Simulation summary

PBE0-D3(BJ) run on the gas-phase reaction IrCl(PF3)2 + SiH4 → IrH(PF3)2 + SiH3Cl (remark: not checked against measurements) finished: reaction enthalpy at 298 K = 42.1 kJ/mol, reaction entropy at 298 K and 1 bar = 33 J/(mol K)
binary-encounter-Bethe (BEB) theory on Hartree-Fock orbitals with an ωB97M-V threshold run on gaseous Si(CH2Ph)Cl3, name: (benzyl)trichlorosilane (remark: not checked against measurements) finished: electron-impact ionization rate coefficient (Maxwellian electrons, kT = 2 eV) = 6.2e-16 m³/s, electron-impact ionization rate coefficient (Maxwellian electrons, kT = 3 eV) = 4.9e-15 m³/s, electron-impact ionization rate coefficient (Maxwellian electrons, kT = 5 eV) = 3.2e-14 m³/s, electron-impact ionization rate coefficient (Maxwellian electrons, kT = 10 eV) = 1.7e-13 m³/s
r2SCAN with semicore states run on amorphous InGaZnO4 with a low mass density of 5.53 g cm⁻³, 24 Ga atoms, defect-free, quenched sample 5 (remark: such values missed their lab check; a learned potential made the glass) finished: mean size of the quadrupole coupling C_Q of ⁷¹Ga (over all) = 18.8 MHz, mean size of the quadrupole coupling C_Q of ⁷¹Ga (over the 21 bonded to 4 O) = 19.1 MHz, mean size of the quadrupole coupling C_Q of ⁷¹Ga (over the 3 bonded to 5 O) = 17.0 MHz
PBEsol on rescaled r2SCAN geometries run on NiAl (nickel monoaluminide) [Pm-3m], Cl bound to the Al vacancy, Cl next to 8 Ni and 5 Al, including the vacancy's formation, Cl taken from HCl with release of H2, removed Al referred to the pure element (remark: not checked against measurements) finished: solution energy (without zero-point energy) = 4.49 eV, solution energy (with zero-point energy from r2SCAN) = 4.46 eV